Computed values

Crystal  Space group  Case  Method  Result
Pb5SnZnSe7  R3m  at 6 GPa  GFN1-xTB (tight binding)  cell volume per atom 23.3 Å³/atom
COSe  R3m  at 4 GPa  HISS  theoretical lowest direct bandgap 5.134 eV; harmonic mean of the directional hole effective masses 1.435 m₀